Q: What does PET-OMat-S (machine-learned potential) give for orthorhombic GaAl2P2N in Imm2, no. 44?
A: The bulk modulus is 100 GPa.

Task: estimate the DFT (PBEsol) result for monoclinic LuAlNb2O8 in Cm, no. 8.
Answer: bulk modulus 159 GPa